Computed values

W₄Cu₂O₁₁Te₂ (I4/mmm)
functional: DFT-r2SCAN
magnetization M: 0.00 μ_B/atom

Ti2TcFe (P4/mmm)
functional: DFT-r2SCAN
magnetization M: 0.20 μ_B/atom

Nb₄Cu₄BiLiCs₁₀Te₂₀ (C2)
functional: r2SCAN+rVV10
bulk modulus B_0: 16 GPa

TaUC₂ (Pnma), neutral C vacancy
functional: DFT-r2SCAN
M_tot(with vacancy) − M_tot(pristine): 0.48 μB